First-principles data

* LaTlO2 (R-3m): r2SCAN+rVV10 formation energy per atom -2.5 eV/atom
* WLuB4 (Cmmm): r²SCAN formation energy per atom -0.6 eV/atom
* AlMgLiH6 (R3): r²SCAN formation energy per atom -0.2 eV/atom; vs experiment: AlMgLiH6 (P321): formation enthalpy = -186.4 kJ/mol
* GaLaN2 (I-42d): r²SCAN formation energy per atom -1.0 eV/atom
* Hf3Rh3Sb2As (Imm2): r²SCAN formation energy per atom -1.0 eV/atom
* AlBeScC2 (P3m1): r²SCAN formation energy per atom -0.5 eV/atom
* K2PbO3 (Cmc21): r²SCAN formation energy per atom -1.4 eV/atom
* AgBaF6 (P-1): r²SCAN formation energy per atom -2.3 eV/atom
* NaGaGe2O6 (C2/c): r2SCAN+rVV10 formation energy per atom -2.0 eV/atom
* PdBaSi3 (I4mm): r²SCAN formation energy per atom -0.5 eV/atom
* NbSe2Br2 (C2/m): vdW-DF-cx formation energy per atom -0.8 eV/atom
* CsCu3Cd2S4 (I-4m2): HSE formation energy per atom -0.6 eV/atom
* Cu2BiLiO4 (P4/mmm): r2SCAN+rVV10 formation energy per atom -1.1 eV/atom
* HfScAcBaO6 (P1): r²SCAN formation energy per atom -3.7 eV/atom
* FeOF (iron(III) oxyfluoride) (P31m): r2SCAN+rVV10 formation energy per atom -2.1 eV/atom
* Mo2LiS4F (P3m1): r2SCAN+rVV10 formation energy per atom -1.5 eV/atom